Simulation summary

When ordered Sr0.5Ca0.5WO4 [I-4m2] is calculated with r2SCAN, the electron effective mass mn* (density of states) is 1.2 m₀, the effective density of states at the conduction band edge at room temperature is 3.2e+19 cm^-3, the energy of the next conduction band above the lowest one is 0.53 eV, the valence-band hole effective mass is 6.1 m₀, the hole density-of-states effective mass is 9.2 m₀ and the effective density of states in the valence band at room temperature is 7e+20 cm^-3. We ran r2SCAN on ordered LiTa0.125Nb0.875O3 [R3] and found that its C11 is 211 GPa, its C12 is 61.4 GPa, its C13 is 70.7 GPa, its C33 is 246 GPa, its C44 is 63.3 GPa and its C14 is -9.0 GPa.